With r2SCAN, we obtain for the (1 0 1) facet of La₂BiTe (#141) (t_film = 11.6 Å) an E_vac − EF of 3.20 eV. Calculations on V₄Fe₄Ir₅ (#87) with PBEsol yield a V/N of 12.5 Å³ per atom. With r2SCAN, we obtain for Nb substituting for Zr in Zr2Pd9Ge (P4/mmm) (1 in 4) (remark: doubtful: the average over energy may be far from the value at the Fermi level itself, and can even change the other way) a density of states N(E) averaged over approximately EF ± 0.4 eV of 0.346 states/eV per atom. With LDA, we obtain for the (100) surface of Mg5Au3 (I4/mcm) (10.6 Å film) (remark: doubtful: it includes the strain energy of another functional's geometry) an E_surf of 1.23 J/m2. With r2SCAN+D3(BJ), we obtain for phosphorus on the selenium site (P_{Se}) (site 1 of 3) in HfZrSe₃Te (#164) (site fraction 1/18) a density of states N(E) averaged over approximately EF ± 0.4 eV of 0.177 states/eV per atom. With PBEsol, we obtain for the (100) surface of TaRuCu2 (I4/mmm) (5.4 Å film) a density of states N(E) averaged over approximately EF ± 0.2 eV of 0.929 states/eV per atom. Calculations on Au₄GaSnSb₂ (#139) with LDA (remark: doubtful) yield a density of states N(E) averaged over approximately EF ± 0.2 eV of 0.485 states/eV per atom. With HSEsol, we obtain for a neutral In vacancy in Pd8In2Bi (P4/mmm) (33-atom cell) a density of states N(E) averaged over approximately EF ± 0.4 eV of 0.408 states/eV per atom.